Simulation summary

With DFT-r2SCAN, we obtain for the (Y_Hf + Si_Hf) complex in o-hafnium oxide (space group Pca21, #29) (charge -1, C1 symmetry, local vibrational mode: the 2nd highest of 3) (remark: may lie within the host's longitudinal optical band) a kinetic energy distribution (KED) fraction for the Si atom in the defect of 0.22, a fraction of the mode's kinetic energy on an O atom 1.68 Å from the defect's Si (larger fraction of 2 such atoms) of 0.18, a fractional contribution to the mode's kinetic energy from the smaller contributor of 2 oxygen atoms 1.68 Å from the defect's silicon of 0.13, a modal KE fraction (nearby O, higher value of 2) of 0.08, a fraction of the mode's kinetic energy on one O atom 1.72 Å from the defect Si atom of 0.04 and a squared amplitude of the normalized mass-weighted eigenvector on a nearby O atom (smaller value of 2 such atoms) of 0.02.

With transition-state theory with Eckart tunneling on r2SCAN-D4//ωB97X-D3(BJ), we obtain for the gas-phase protolysis Ir(acac)3 + CH3OH → Ir(CH3O)(acac)2 + Hacac (Hacac: acetylacetone (enol), acac: acetylacetonate) (remark: the same calculation in ωB97M-V missed its lab check on rates; in ωB97M-V at 300 °C it's limited by the products' separation, so only an upper bound) a base-10 logarithm of the limiting high-pressure rate constant k∞ in cm³ molecule⁻¹ s⁻¹ at 100 °C of -29.5, a base-10 logarithm of the limiting high-pressure rate constant k∞ in cm³ molecule⁻¹ s⁻¹ at 200 °C of -24.6, a base-10 logarithm of the limiting high-pressure rate constant k∞ in cm³ molecule⁻¹ s⁻¹ at 300 °C of -21.9 and a base-10 logarithm of the limiting high-pressure rate constant k∞ in cm³ molecule⁻¹ s⁻¹ at 400 °C of -20.5.

Calculations on the (v_N + Si_B) complex in boron nitride (space group F-43m, #216) (charge +1, spin 1/2, about Cs symmetry, nucleus: Si with 3 N at 1.76 to 1.81 Å, part of the defect, 2.27 Å from the atom with the most spin) with DD-PBE0 on HSE06 geometries yield a spin density integrated over the atom's Voronoi cell of 0.164 electrons.

Calculations on the recoil ejection of Ni from the surface of bare NiAl(110) (kick along the outward normal to the Ni atom, which has 4 Ni-Ni and 6 Ni-Al bonds to the surface and lies 0.17 Å below the highest atom, 0.92 nm² cell at 0 K) with r2SCAN molecular dynamics (remark: not checked against measurements) yield an outward kinetic energy of the emitted nickel atom far from the surface, estimated for a recoil of 6.227 eV of 0.01 eV, an outward kinetic energy of the emitted nickel atom far from the surface, estimated for a recoil of 6.569 eV of 0.33 eV and an outward kinetic energy of the emitted nickel atom far from the surface, estimated for a recoil of 8.647 eV of 2.42 eV.

Calculations on the product complex for the gas-phase ligand-exchange reaction WH3(O)F + AlH3 → WH4(O) + AlH2F (singlet) with r2SCAN-D4//ωB97X-D3(BJ) (remark: not checked against measurements) yield a ΔH_298 with respect to the isolated reactants of -182.1 kJ/mol.

With ωB97M-V//ωB97X-D3(BJ), we obtain for the gas-phase protolysis NbCp(CO)4 + N2H4 → Nb(NH2NH)(CO)4 + CpH an Eckart tunneling correction factor for the highest transition state at 100 °C of 1, an Eckart tunneling correction factor for the highest transition state at 200 °C of 1, an Eckart tunneling correction factor for the highest transition state at 300 °C of 1 and an Eckart tunneling correction factor for the highest transition state at 400 °C of 1.

With HSE06 ΔSCF on r2SCAN geometries, we obtain for a Zn atom (neighbours O at 1.90, 1.96, 1.98 and 1.98 Å; nearest metal In at 3.06 Å; 2.43 Å from the defect) at interstitial H (charge +1; as a hydroxyl; nearest metals Zn at 2.4 Å, Zn at 2.4 Å, In at 2.6 Å, Ga at 2.7 Å and In at 2.9 Å) in amorphous oxide with a metal composition of In:Ga:Zn = 5:1:6 (remark: not checked against measurements; a learned potential made the glass; without the cell's charged background, about 0.2 eV higher per unit of positive charge) an EB(Zn 2p) − ⟨EB(Zn 2p, defect-free film)⟩ of 0.34 eV.

With DFT-r2SCAN, we obtain for tantalum carbide (space group Fm-3m, #225) (in tension along [100], other stresses relaxed) (remark: past the first instability in r2SCAN) a lateral strain in the [010] direction at 5% elongation of -0.7 %.

With DFT-r2SCAN, we obtain for cleavage fracture on (100) planes in Pt3 Ti1 (space group Pm-3m, #221) (L12 structure, cut between atomic planes 1.96 Å apart, with Pt and Ti outermost on one side and Pt on the other) a traction at a rigid opening displacement of 0.15 Å of 17.9 GPa, a traction at a rigid opening displacement of 0.3 Å of 28.5 GPa, a traction at a rigid opening displacement of 0.45 Å of 33.6 GPa, a traction at a rigid opening displacement of 0.6 Å of 34.8 GPa, a traction at a rigid opening displacement of 0.8 Å of 32.6 GPa and a traction at a rigid opening displacement of 1.05 Å of 26.7 GPa.

With HSE06 on r2SCAN geometries, we obtain for a Zn atom (bonded to 4 O; 3.14 Å from the defect) at interstitial H (charge -1; as H on metal; nearest metals Zn at 1.6 Å, Zn at 1.9 Å, In at 2.2 Å, Zn at 3.0 Å and Zn at 3.1 Å) in amorphous indium-zinc oxide (1:3 In:Zn) (remark: such values missed their lab check; a learned potential made the glass; usually not the lowest form at this charge) a ⁶⁷Zn NQCC (C_Q) of 20.0 MHz.

Calculations on (111) cleavage with Mo replacing Co atoms at the fracture plane in cobalt disilicide (space group Fm-3m, #225) (fluorite-type structure, 2.05 Mo per nm² or 1 per 4 primitive cells of the plane, neutral cell, cut between atomic planes 1.53 Å apart, with Si outermost on both sides) with PBEsol on rescaled r2SCAN geometries (remark: not checked against measurements) yield a W_sep(with Mo) − W_sep(pure) per Mo atom for rigid cleavage of -0.30 eV, an ideal cleavage strength (rigid separation, estimated at the opening where the r2SCAN stress peaks) of 28.1 GPa and a relative shift of the maximum traction from the pure-crystal value, estimated at the opening of maximum traction in r2SCAN of -3.6 %.

With LAK on r2SCAN geometries, we obtain for an O atom (neighbours Ga at 1.85 Å (which has 4 O), Zn at 2.08 Å (4 O), Zn at 2.15 Å (4 O), In at 2.17 Å (6 O); 2.29 Å from the defect) at an O vacancy holding one H (charge +1; as H on metal; the missing O was bonded to 1 Ga and 2 Zn; nearest metals Ga at 1.8 Å, Zn at 1.9 Å, Zn at 2.1 Å, Zn at 2.9 Å and Ga at 3.3 Å) in amorphous oxide with a metal composition of In:Ga:Zn = 2:1:3 (remark: such values missed their lab check; a learned potential made the glass; the sign means little, as η is near 1) a C_Q(¹⁷O) of 2.83 MHz and an EFG asymmetry parameter η of 0.97.